Simulation summary

a-SiO2 slab with 4.1 surface OH per nm², reaction O-H* + Ru(tmm)(CO)3 → O-Ru(CO)3(tmm·H)* (Ru(tmm)(CO)3 = tricarbonyl(trimethylenemethane)ruthenium) at a full inhibitor layer of butylphosphonic acid (bound by BuPO3H2 + OH* → PC4H10O3* + H2O; 3.4 per nm²), supercell area 1.45 nm², p_gas = 10 Pa by transition-state theory on HSE06-D3(BJ)//r²SCAN+rVV10 (remark: not checked against measurements; a structure isn't fully relaxed; from a constrained structure, not a true saddle; one patch of a glass that a learned potential made; the slab has a lower form; with estimated vibrations) => log10 of the surface reaction rate constant relative to the adsorbed state, k in s⁻¹, T = 250 °C -24.9